| formula | symmetry | method | remark | orientationally averaged effective hole mass (harmonic average) [m_e] |
|---|---|---|---|---|
| K2Cu2STe | Amm2 | MGGAC | doubtful | 0.655 |